Simulation summary

Task: estimate the r2SCAN result for HfAl3Si (Cm, monoclinic).
Answer: volume per atom 16.6 A^3/atom

Task: estimate the r2SCAN result for Ta5Ni2C5 (I4/mmm, tetragonal).
Answer: volume per atom 11.2 A^3/atom